First-principles data

Formula  Symmetry  Case  Theory  Volume [Å3/atom]
Al0.031Sc0.969N  Fm-3m, no. 225  random solid solution  DFT (r2SCAN)  11